Computed values

[SevenNet-0 (machine-learned potential)] monoclinic YScN2 (C2/m, #12), -0.8% strain applied along the [100] axis: lowest zone-center optical phonon frequency (negative if imaginary) = 145.1 1/cm